Computed values

formula	space group	case	theory	remark	result
gaseous Hf(NMe2)2(NEtMe)	-	name: bis(dimethylamido)(ethylmethylamido)hafnium	B2GP-PLYP-D3(BJ)//ωB97X-D3(BJ)	not checked against measurements; more diffuse functions might bind the anion more	EA_ad 0.20 eV; first VDE of the corresponding monoanion 0.27 eV
orthorhombic rhodium monosilicide	Pnma	self-supporting film (orientation (001), thickness 0.32 nm), 4-atomic-layer slab, Si-terminated on both sides, unrelaxed spacing of 0.93 Å to the subsurface Rh layer	r2SCAN	the relaxation wasn't fully converged; magnetic here, unlike the bulk, perhaps spuriously; functionals differ widely on its moments	largest atomic moment, m_max 0.31 μ_B; algebraically smallest magnetic moment on any atom (largest moment defined as positive) 0.11 μ_B; signed sum of atomic magnetic moments in the 4-atom cell 0.84 μ_B